Computed values

Ru4AgRh3Co6 (Pm)
functional: GGA-PBEsol
net spin moment: 0.82 μB per atom

MnPd5 (Amm2), +1.5% uniaxial strain along [100], other dimensions held
functional: r2SCAN meta-GGA
net spin moment: 0.00 μB per atom

LaFeIrGa2 (I-4m2, #119)
functional: vdW-DF-cx
net spin moment: 0.44 μB per atom

MnFe5Ga4 (P4/mmm, #123), +3.38% shear strain between [100] and [001]
functional: OFR2
net spin moment: 0.48 μB per atom

VTe (Cmcm, #63), on the lattice of VSe
functional: vdW-DF-cx
net spin moment: 0.00 μB per atom

Fe2Ni7 (P-62m, #189), +1.2% biaxial strain in the (10-10) plane
functional: GGA-PBEsol
net spin moment: 1.06 μB per atom

RbNaNiO2 (C2/m, #12)
functional: PBE+U
net spin moment: 0.00 μB per atom

FeN (I4/mmm)
functional: rMS-RPBEl
net spin moment: 0.00 μB per atom